DFT results

CrNiF6 (space group R-3) by r²SCAN+rVV10 => largest atomic spin magnetic moment 1.823 Bohr magnetons
tetragonal YCoFeGe2 (space group I-4m2) by MACE-MPA-0 (machine-learned potential) => cell volume per atom 16 Å³ per atom
triclinic C4H4Br2 (space group P-1) by DD-RSH-CAM => theoretical direct band gap 5.581 eV
rhombohedral CoAg4Al3 (space group R3m), spins antiparallel between neighbouring (0001) planes by N12 => magnetization M 0.0 Bohr magnetons per atom
Sr2PtAuIn12 (space group I4/mmm) by AM05 => E_form -0.3 eV/atom
monoclinic C2H5F6N2Bi (space group P21/c), in the unit cell of C2H5F6N2Sb by r²SCAN+D4 => theoretical electronic band gap 3.5 eV
orthorhombic Fe5PdNi6 (space group Cmmm) by DFT (LDA) (remark: doubtful: it includes the strain energy of another functional's geometry) => E_form 0.0 eV/atom
tetragonal Ba3ZnP2O (space group P4/mmm) by DFT-PBEsol => theoretical electronic band gap 0.4 eV
rhombohedral VNi2Si3 (space group R3m) by DFT-r2SCAN => density of states within about 0.2 eV of the Fermi energy 0.555 states/eV per atom
tetragonal MoPt3Cu2 (space group P4/mmm), -0.5% (001) biaxial strain by DFT-r2SCAN => perpendicular strain ε_⊥ along the (001) normal 0.670 %
orthorhombic PdGeS (space group Pca21), under biaxial strain of +1.5% in the (010) plane, other dimensions fixed by optPBE-vdW => theoretical electronic band gap 0.0 eV
CoF3 (space group Pm-3m) by DFT-PBEsol => incompressibility 88 GPa